We ran r2SCAN+U on Al2VO4 (Pnma) and found that its mass per unit volume is 3.92 g/cm³ and its energy relative to competing phases is 95 meV per atom.
We ran r2SCAN on Mg2S2Br3 (P-1) and found that its mass per unit volume is 2.87 g/cm³, its energy relative to competing phases is 70 meV per atom and its E_coh is 3.18 eV atom⁻¹.
We ran r2SCAN on HfN12W7 (P-31m, trigonal) and found that its mass per unit volume is 12.05 g/cm³, its energy relative to competing phases is 24 meV per atom, its E_coh is 6.69 eV atom⁻¹ and its density of states at the Fermi level is 0.15 per eV per atom.
When Nd4Te3Tl (I4/mmm, tetragonal) is calculated with r2SCAN+rVV10, the mass per unit volume is 7.58 g/cm³, the energy relative to competing phases is -11 meV per atom and the density of states at the Fermi level is 0.31 per eV per atom.
When MgZn3Ga2Sb2N8 (P1) is calculated with r2SCAN+rVV10, the mass per unit volume is 5.96 g/cm³ and the E_coh is 3.88 eV atom⁻¹.
We ran r2SCAN+rVV10 on Ag2BaGeS4 (I-42m, tetragonal) and found that its mass per unit volume is 4.95 g/cm³, its energy relative to competing phases is -31 meV per atom and its E_coh is 4.04 eV atom⁻¹. Measurements on it find a density of 4.93 g/cm³ (tetragonal, calculated from X-ray cell).
When CuPSeSi2Zr2 (P4/nmm, tetragonal) is calculated with r2SCAN+rVV10, the mass per unit volume is 5.91 g/cm³, the energy relative to competing phases is 4 meV per atom, the E_coh is 5.55 eV atom⁻¹ and the density of states at the Fermi level is 0.12 per eV per atom.
When BaCa2Ru4Si4 (I4mm) is calculated with r2SCAN, the mass per unit volume is 5.40 g/cm³, the energy relative to competing phases is 18 meV per atom, the E_coh is 5.26 eV atom⁻¹ and the density of states at the Fermi level is 0.37 per eV per atom.
We ran r2SCAN+rVV10 on chalcopyrite N2SiZn and found that its mass per unit volume is 4.95 g/cm³, its energy relative to competing phases is 6 meV per atom and its E_coh is 5.03 eV atom⁻¹.
We ran r2SCAN on NiGa2 (Immm) and found that its mass per unit volume is 7.58 g/cm³, its energy relative to competing phases is 40 meV per atom, its E_coh is 3.77 eV atom⁻¹ and its density of states at the Fermi level is 0.31 per eV per atom.
When BaPdO2 (Cmcm) is calculated with r2SCAN, the mass per unit volume is 6.02 g/cm³, the energy relative to competing phases is 21 meV per atom and the E_coh is 4.76 eV atom⁻¹.
We ran r2SCAN+rVV10 on KNa3Pb4Se4Te2 (R-3m, rhombohedral) and found that its mass per unit volume is 5.94 g/cm³, its energy relative to competing phases is 63 meV per atom and its E_coh is 3.15 eV atom⁻¹.
When CLa2Pt (Cmcm, orthorhombic) is calculated with r2SCAN, the mass per unit volume is 8.73 g/cm³, the energy relative to competing phases is 177 meV per atom, the E_coh is 5.90 eV atom⁻¹ and the density of states at the Fermi level is 0.19 per eV per atom.
When O5Sb2 (C2/c, monoclinic) (ISPIN = 1) is calculated with r2SCAN, the mass per unit volume is 6.65 g/cm³ and the E_coh is 4.17 eV atom⁻¹. When O5Sb2 (C2/c) is measured, the density is 6.7 g/cm³ and the cohesive energy is 4.2 eV per atom.
When H6N4O13 (P-1, triclinic) is calculated with r2SCAN+rVV10, the mass per unit volume is 1.83 g/cm³, the energy relative to competing phases is 25 meV per atom and the E_coh is 3.62 eV atom⁻¹.
We ran r2SCAN on CsO6Re2 (Cmmm, orthorhombic) and found that its mass per unit volume is 7.35 g/cm³, its energy relative to competing phases is 200 meV per atom, its E_coh is 5.36 eV atom⁻¹ and its density of states at the Fermi level is 0.24 per eV per atom.
We ran r2SCAN+U on LiCa3Fe12Ti16O48 (Fmm2) and found that its mass per unit volume is 4.64 g/cm³ and its energy relative to competing phases is 44 meV per atom.
We ran r2SCAN+U on BaCdO2 (P3121, trigonal) and found that its mass per unit volume is 5.97 g/cm³ and its energy relative to competing phases is 65 meV per atom.
When Ac2MoO6 (I41/acd, tetragonal) is calculated with r2SCAN, the mass per unit volume is 7.28 g/cm³, the energy relative to competing phases is -98 meV per atom and the E_coh is 6.47 eV atom⁻¹.
When CsSnTe2 (P4/nmm, tetragonal) is calculated with r2SCAN+rVV10, the mass per unit volume is 5.65 g/cm³, the energy relative to competing phases is 258 meV per atom, the E_coh is 2.79 eV atom⁻¹ and the density of states at the Fermi level is 0.59 per eV per atom.
We ran r2SCAN on Cl2SZn2 (I-4m2, tetragonal) and found that its mass per unit volume is 3.37 g/cm³ and its energy relative to competing phases is 4 meV per atom.
We ran r2SCAN on Ti2Fe4AlSiH (Pmmm) and found that its mass per unit volume is 6.52 g/cm³, its energy relative to competing phases is 100 meV per atom, its E_coh is 4.63 eV atom⁻¹ and its density of states at the Fermi level is 0.02 per eV per atom.
We ran r2SCAN+rVV10 on MoRe2As7 (I4/mmm) and found that its mass per unit volume is 9.77 g/cm³, its energy relative to competing phases is -53 meV per atom and its E_coh is 4.56 eV atom⁻¹.
We ran r2SCAN on LiAlP4 (P41) and found that its mass per unit volume is 2.14 g/cm³, its energy relative to competing phases is 83 meV per atom and its E_coh is 3.54 eV atom⁻¹.
We ran r2SCAN on Hf2N4Th (Cmcm, orthorhombic) and found that its mass per unit volume is 11.52 g/cm³, its energy relative to competing phases is -40 meV per atom, its E_coh is 7.30 eV atom⁻¹ and its density of states at the Fermi level is 0.02 per eV per atom.
When HfOZr3 (Pm-3m, cubic) is calculated with r2SCAN+rVV10, the mass per unit volume is 8.42 g/cm³, the energy relative to competing phases is 38 meV per atom, the E_coh is 6.71 eV atom⁻¹ and the density of states at the Fermi level is 0.67 per eV per atom.
We ran r2SCAN on SSeZr2 (P42/mmc, tetragonal) (ISPIN = 1) and found that its mass per unit volume is 6.31 g/cm³, its E_coh is 5.69 eV atom⁻¹ and its density of states at the Fermi level is 0.566 per eV per atom.
When BaHgZn3Te5 (P213) is calculated with r2SCAN+rVV10, the mass per unit volume is 6.26 g/cm³, the energy relative to competing phases is 65 meV per atom and the E_coh is 2.77 eV atom⁻¹.
When AlGa2InO6 (C2/c, monoclinic) is calculated with r2SCAN, the mass per unit volume is 5.69 g/cm³, the energy relative to competing phases is 38 meV per atom and the E_coh is 5.17 eV atom⁻¹.
When GaNaSi (P4/nmm, tetragonal) is calculated with r2SCAN, the mass per unit volume is 3.23 g/cm³, the energy relative to competing phases is 74 meV per atom, the E_coh is 2.93 eV atom⁻¹ and the density of states at the Fermi level is 0.17 per eV per atom.
When HgTe (F-43m) is calculated with r2SCAN+rVV10, the mass per unit volume is 7.84 g/cm³, the E_coh is 1.78 eV atom⁻¹ and the density of states at the Fermi level is 0.005 per eV per atom. Experiment gives it a density of 8.2 g/cm³ (300 K) and a cohesive energy of 295 kJ/mol (heats of formation).
We ran r2SCAN+rVV10 on CdF23Mg8Na7O (P1, triclinic) and found that its mass per unit volume is 3.47 g/cm³, its energy relative to competing phases is 30 meV per atom and its E_coh is 4.61 eV atom⁻¹.